DFT (LDA) gives rhombohedral ordered NaTa0.5Nb0.5O3 (space group R3, no. 146) (remark: doubtful: it includes the strain energy of another functional's geometry) an E_form of -2.97 eV atom⁻¹.

DFT (LDA) gives SiSn (space group Pmma) (remark: doubtful: it includes the strain energy of another functional's geometry) an E_form of 0.15 eV atom⁻¹.